First-principles data

tetragonal BaPbTe2 (space group P4/mmm) was studied in TASK, where its computed smallest direct gap equals 2.131 eV.
Within optB88-vdW, Rb3KIn4Sb4H4 (space group R3m) is found to have a computed smallest direct gap of 0.647 eV.
orthorhombic Ge2N2O (space group Imm2) (under biaxial strain of +1% in the (100) plane) was studied in r2SCAN+rVV10, where its computed smallest direct gap equals 3.498 eV.
Within HSE06@PBE, HfGeSi4N8 (space group Pm) is found to have a computed smallest direct gap of 4.347 eV.